Calculated properties

| Compound | System | Functional | Remark | Core-level Mo 3d5/2 binding energy (from the Fermi level, calibrated to one measured line) [eV] | Core-level Mo 3d5/2 binding-energy shift (relative to the substrate's own line) [eV] |
|---|---|---|---|---|---|
| clean (110) surface of molybdenum | surface Mo atom (bonded to 10 Mo, and to F and N of the adsorbate; 0.1 Å above the adsorbate-free surface's top heavy atom) beside reacted NF3 (split into N (on Mo) and 3 × F (on Mo)), θ = 0.89 nm⁻² | RPBE ΔSCF on r2SCAN+rVV10 geometries | its lab check passed, but had no case like this; other products may be lower | 227.96 | 0.07 |